DFT results

r2SCAN+U predicts that Cr1 O6 Ti1 V2 in No. 146 has a ΔE to next VB (same spin) of 0.00 eV.